DFT results

BAl₃P₂As₂ (Cmm2) by optB88-vdW => hole effective mass m_h* harmonically averaged over directions 0.339 m0
Si₂SO₃ (C2), C2 ordering, 54% unlike pairs by G0W0+BSE => ground-state direct-exciton binding energy 1.279 eV, E_opt (first bright exciton) 6.849 eV, index of refraction n at a wavelength of 589 nm accounting for electron-hole attraction 1.675